Simulation summary

- bare W(110), bis(ethylbenzene)molybdenum adsorbed on a full inhibitor layer of butylphosphonic acid (bound by BuPO3H2 → PC4H10O3* + ½ H2; 5.4 per nm²), less one molecule per cell,, 1.48 nm² cell: r²SCAN+rVV10 (remark: the reference layer relaxed to a lower form) d(H_mol···C_inh), shortest 2.65 Å, vertical distance of the precursor's Mo above the undisturbed layer's highest heavy atom 3.0 Å, Bader charge of the adsorbate 0.01 e
- bare ruthenium(0001), tetrakis(ethylmethylamido)hafnium adsorbed on a full inhibitor layer of (dimethylamino)trimethylsilane (bound by SiMe3(NMe2) → SiC5H14N* + ½ H2; 1.9 per nm²), 1.57 nm² surface unit cell: r²SCAN+rVV10 d(H_mol···C_inh), shortest 2.58 Å, vertical distance of the precursor's Hf above the undisturbed layer's highest heavy atom 3.3 Å, Bader charge of the adsorbate 0.00 e